Q: What does HSE06 hybrid DFT give for a neutral missing Si atom (VSi) (next to 4 Hf, 1 Nb and 4 Si) in HfNbSi$_6$Ti [Cm] (supercell size: 36 atoms)?
A: The near-Fermi-level density of states (DOS, window half-width ≈ 0.4 eV) is 0.475 states/eV per atom.

Q: What does rSCAN give for CaNPt [P4$_2$/mmc]?
A: The near-Fermi-level density of states (DOS, window half-width ≈ 0.4 eV) is 0.289 states/eV per atom.